With hybrid DFT (HSE06), we obtain for Sc/P co-substituted Pca2₁ Hf0.5Zr0.5O2 (Sc on 6.25% of cation sites, P on 6.25% of cation sites) (zero stress, one Hf14Zr14Sc2P2O64 special quasirandom structure (SQS)) (remark: not checked against measurements) a mean electronic dielectric constant of 4.43.
Calculations on P21/c-phase ZrO2 with 6.25% of the cation sites taken by Al and 3.12% of the anion sites taken by Cl (zero stress, one Zr30Al2O62Cl2 special quasirandom structure (SQS)) with hybrid DFT (HSE06) (remark: not checked against measurements) yield a mean electronic dielectric constant of 4.46.